DFT results

Ga4NiY (Cmcm) | r2SCAN | volume 16.8 Å³ per atom
O4ScW (Cmmm) | r2SCAN+U | volume 11.7 Å³ per atom